Simulation summary

Task: estimate the EAM (force field) result for Cu4Au (#87).
Answer: K0 200 GPa